According to r²SCAN ΔSCF, a Sn substitutional on Ga in GaN (gallium nitride) (charge +1, atom: Ga with 4 N at 1.93 to 1.97 Å, 3.2 Å from the defect) (remark: such values missed their lab check, which had only other elements) has a Ga 2p core-level shift relative to the perfect crystal of 0.45 eV, an initial-state component of the gallium 2p XPS chemical shift, referenced to the defect-free host of 0.46 eV and a core-hole screening component of the gallium 2p XPS chemical shift vs. the defect-free crystal of -0.01 eV. At the HSE06 ΔSCF on r²SCAN geometries level, a Ga atom (neighbours O at 1.85, 1.93, 2.02 and 2.03 Å; H at 1.61 Å; nearest metal Ga at 2.72 Å; 1.61 Å from the defect) at an O vacancy holding one H (charge +1; as H on metal; the missing O was bonded to 3 Ga; nearest metals Ga at 1.9 Å, Ga at 2.4 Å, Ga at 2.6 Å, Ga at 3.0 Å and Zn at 3.3 Å) in amorphous Ga-Zn-O with Ga:Zn = 2:1 (remark: not checked against measurements; a learned potential made the glass; includes a lasting rearrangement of the glass; without the cell's charged background, about 0.2 eV higher per unit of positive charge) shows a Ga 2p core-level binding energy shift relative to the Ga average in the defect-free film of -1.06 eV. At the LAK ΔSCF on r²SCAN geometries level, the metal atom (of those within 4 Å) whose 1s level changes most at interstitial H (charge +1) in amorphous Ga2O3 (remark: not checked against measurements; a learned potential made the glass; without the cell's charged background, about 0.2 eV higher per unit of positive charge; some sites include a lasting rearrangement of the glass) shows a Ga 2p XPS binding-energy shift from the element's average in the defect-free film (mean over 16 Ga-occupied sites) of 0.28 eV, a ΔEB(Ga 2p) relative to the Ga average in the defect-free film (minimum of 16 Ga sites) of -0.39 eV, a highest gallium 2p binding-energy shift among the 16 sites occupied by gallium, with that element's mean in the defect-free film taken as zero of 0.70 eV, a Ga 2p core-level shift (CLS) averaged over the 5 sites with 4 O as bonded neighbours and referenced to the mean Ga binding energy in the defect-free film of 0.48 eV and a Ga 2p core-level shift (CLS) averaged over the 10 sites with 5 O as bonded neighbours and referenced to the mean Ga binding energy in the defect-free film of 0.25 eV. At the r²SCAN ΔSCF level, a Ga atom (neighbours O at 1.82, 1.83 and 1.85 Å; H at 1.63 Å; nearest metal Zn at 2.70 Å; 1.63 Å from the defect) at an O vacancy holding two H (charge +2; as one H on metal and a hydroxyl; the missing O was bonded to 1 In, 1 Ga and 1 Zn; nearest metals Zn at 1.9 Å, Ga at 2.0 Å, In at 2.5 Å, Ga at 2.7 Å and Ga at 3.1 Å) in amorphous InGaZnO4 (remark: not checked against measurements; a learned potential made the glass; without the cell's charged background, about 0.2 eV higher per unit of positive charge) shows a Ga 2p core-level binding energy shift relative to the Ga average in the defect-free film of 0.19 eV. According to HSE06 ΔSCF on r²SCAN geometries, a Ga atom (neighbours O at 1.91, 1.91, 1.92 and 1.93 Å; H at 1.68 Å; nearest metal Ga at 3.21 Å; 1.68 Å from the defect) at interstitial H (charge -1; as H on metal; nearest metals Ga at 1.7 Å, In at 1.7 Å, Ga at 2.6 Å, In at 2.9 Å and In at 3.4 Å) in amorphous In-Ga-O with In:Ga = 3:1 (remark: not checked against measurements; a learned potential made the glass; usually not the lowest form at this charge; includes a lasting rearrangement of the glass; without the cell's charged background, about 0.2 eV higher per unit of positive charge) has a Ga 2p core-level binding energy shift relative to the Ga average in the defect-free film of -0.26 eV. According to LAK ΔSCF on r²SCAN geometries, a Ga atom (with a share of the trapped electrons; neighbours O at 1.86, 1.90 and 1.93 Å; nearest metal Ga at 2.80 Å; 1.54 Å from the defect) at an O vacancy (charge 0; the missing O was bonded to 2 Ga and 2 Zn; nearest metals Ga at 1.5 Å, Ga at 1.7 Å, Zn at 2.5 Å, Zn at 2.6 Å and Ga at 3.3 Å) in amorphous Ga-Zn-O with Ga:Zn = 5:1 (remark: not checked against measurements; a learned potential made the glass) has a Ga 2p core-level binding energy shift relative to the Ga average in the defect-free film of 0.02 eV. At the LAK ΔSCF on r²SCAN geometries level, a Ga atom (with a share of the trapped electrons; neighbours O at 1.86, 1.91 and 1.96 Å; nearest metal In at 3.05 Å; 1.78 Å from the defect) at an O vacancy (charge 0; the missing O was bonded to 1 In and 2 Ga; nearest metals In at 1.7 Å, Ga at 1.8 Å, Ga at 2.5 Å, Ga at 3.3 Å and In at 3.4 Å) in amorphous In-Ga-O with In:Ga = 2:1 (remark: not checked against measurements; a learned potential made the glass; includes a lasting rearrangement of the glass) shows a Ga 2p core-level binding energy shift relative to the Ga average in the defect-free film of -0.65 eV. According to LAK ΔSCF on r²SCAN geometries, a Ga atom (with a share of the trapped electrons; neighbours O at 1.86, 1.87 and 1.90 Å; nearest metal Ga at 2.42 Å; 2.09 Å from the defect) at an O vacancy (charge 0; the missing O was bonded to 4 Ga; nearest metals Ga at 1.8 Å, Ga at 2.1 Å, Ga at 2.3 Å, Ga at 2.3 Å and Ga at 3.2 Å) in amorphous In-Ga-O with In:Ga = 1:2 (remark: not checked against measurements; a learned potential made the glass) has a Ga 2p core-level binding energy shift relative to the Ga average in the defect-free film of -0.54 eV. At the PBEsol ΔSCF on r²SCAN geometries level, the As vacancy in CuAu-type InGaAs2 (In and Ga in alternate (001) planes (the real alloy is mostly random), charge +1, atom: Ga with 3 As at 2.40 to 2.41 Å, 3.0 Å from the defect) (remark: such values missed their lab check, which had only other elements; one k-point can split like atoms by about 0.3 eV) shows a Ga 2p core-level shift relative to the perfect crystal of 0.57 eV. At the r²SCAN ΔSCF level, a Ga atom (with a share of the trapped electrons; neighbours O at 1.79, 1.85, 1.87 and 1.93 Å; nearest metal In at 3.05 Å; 2.28 Å from the defect) at an O vacancy (charge 0; the missing O was bonded to 2 In, 1 Ga and 1 Zn; nearest metals Zn at 1.8 Å, In at 1.8 Å, Ga at 2.3 Å, In at 2.6 Å and Zn at 3.3 Å) in amorphous In-Ga-Zn-O (In:Ga:Zn = 1:3:6) (remark: not checked against measurements; a learned potential made the glass; it may ionize in a larger cell) shows a Ga 2p core-level binding energy shift relative to the Ga average in the defect-free film of -0.19 eV. At the r²SCAN ΔSCF level, a Ga atom (neighbours O at 1.82, 1.83 and 1.86 Å; H at 1.62 Å; nearest metal Zn at 3.09 Å; 1.39 Å from the defect) at an O vacancy holding two H (charge +2; as one H on metal and a hydroxyl; the missing O was bonded to 2 Ga and 1 Zn; nearest metals Ga at 1.4 Å, Zn at 1.9 Å, Ga at 2.3 Å, Zn at 3.6 Å and Zn at 3.6 Å) in amorphous Ga-Zn oxide (Ga:Zn = 1:5) (remark: not checked against measurements; a learned potential made the glass; includes a lasting rearrangement of the glass; without the cell's charged background, about 0.2 eV higher per unit of positive charge) shows a Ga 2p core-level binding energy shift relative to the Ga average in the defect-free film of 0.23 eV. At the HSE06 ΔSCF on r²SCAN geometries level, a Ga atom (with a share of the trapped electrons; neighbours O at 1.84, 1.94 and 2.07 Å; nearest metal Ga at 2.45 Å; 1.44 Å from the defect) at an O vacancy (charge 0; the missing O was bonded to 1 In and 2 Ga; nearest metals Ga at 1.4 Å, Ga at 1.6 Å, In at 2.6 Å, In at 3.8 Å and In at 3.9 Å) in amorphous In-Ga oxide (In:Ga = 1:1) (remark: not checked against measurements; a learned potential made the glass) shows a Ga 2p core-level binding energy shift relative to the Ga average in the defect-free film of -0.18 eV. According to LAK ΔSCF on r²SCAN geometries, a Ga atom (with a share of the trapped electrons; neighbours O at 1.84, 1.96 and 2.04 Å; nearest metal In at 2.66 Å; 1.62 Å from the defect) at an O vacancy holding one H (charge -1; as H on metal; the missing O was bonded to 3 In and 1 Zn; nearest metals Ga at 1.6 Å, In at 1.7 Å, In at 2.4 Å, Zn at 3.0 Å and In at 3.6 Å) in amorphous In-Ga-Zn oxide (In:Ga:Zn = 2:1:1) (remark: not checked against measurements; a learned potential made the glass; metals trap two of the electrons, and in HSE06 such forms are almost never as stable as charge +1; without the cell's charged background, about 0.2 eV higher per unit of positive charge) has a Ga 2p core-level binding energy shift relative to the Ga average in the defect-free film of -0.34 eV. According to LAK ΔSCF on r²SCAN geometries, a Ga atom (neighbours O at 1.91, 1.92, 2.02, 2.09 and 2.25 Å; H at 1.66 Å; nearest metal Ga at 3.02 Å; 1.66 Å from the defect) at interstitial H (charge -1; as H on metal; nearest metals Ga at 1.7 Å, In at 2.3 Å, Ga at 2.5 Å, In at 2.8 Å and In at 3.1 Å) in amorphous In-Ga oxide (In:Ga = 1:5) (remark: not checked against measurements; a learned potential made the glass; usually not the lowest form at this charge; without the cell's charged background, about 0.2 eV higher per unit of positive charge) has a Ga 2p core-level binding energy shift relative to the Ga average in the defect-free film of -0.55 eV. At the LAK ΔSCF on r²SCAN geometries level, a Ga atom (with a share of the trapped electrons; neighbours O at 1.85, 1.87 and 1.93 Å; nearest metal In at 2.70 Å; 1.64 Å from the defect) at an O vacancy (charge 0; the missing O was bonded to 2 In, 1 Ga and 1 Zn; nearest metals Ga at 1.6 Å, In at 1.8 Å, Zn at 2.3 Å, In at 2.7 Å and In at 3.5 Å) in amorphous In-Ga-Zn-O (In:Ga:Zn = 5:1:6) (remark: not checked against measurements; a learned potential made the glass) shows a Ga 2p core-level binding energy shift relative to the Ga average in the defect-free film of -0.55 eV. At the r²SCAN ΔSCF level, a Ga atom (neighbours O at 1.83, 1.85, 1.85 and 1.86 Å; nearest metal In at 3.04 Å) in amorphous In-Ga-Zn oxide (In:Ga:Zn = 2:2:1) (defect-free, quenched sample 8) (remark: not checked against measurements; a learned potential made the glass) shows a Ga 2p core-level binding energy shift relative to the Ga average in the defect-free film of 0.05 eV. At the r²SCAN ΔSCF on HSE06 geometries level, a Ga atom (bonded to 3 As at 2.38 to 2.45 Å; 3.1 Å from the defect's centre; 3.1 Å into the In0.5Ga0.5As from the interface) at an As vacancy (charge +1; 4.8 Å into the In0.5Ga0.5As from the interface) in a stack of Al2O3 on cation-terminated In0.5Ga0.5As(001) (remark: atoms' shifts narrowly missed their lab check; one small model of the interface; the alloy is an ordered stand-in) shows an EB(Ga 2p, with defect) − EB(Ga 2p, same atom without defect) of 0.63 eV. At the LAK ΔSCF on r²SCAN geometries level, a Ga atom (neighbours O at 1.79, 1.82 and 1.87 Å; H at 1.77 Å; nearest metal In at 3.18 Å; 1.77 Å from the defect) at an O vacancy holding two H (charge +2; as one H on metal and a hydroxyl; the missing O was bonded to 2 Ga and 1 Zn; nearest metals Ga at 1.8 Å, Zn at 1.9 Å, Ga at 2.0 Å, Ga at 3.2 Å and Ga at 3.4 Å) in amorphous In-Ga-Zn-O (In:Ga:Zn = 1:1:4) (remark: not checked against measurements; a learned potential made the glass; without the cell's charged background, about 0.2 eV higher per unit of positive charge) shows a Ga 2p core-level binding energy shift relative to the Ga average in the defect-free film of 0.41 eV.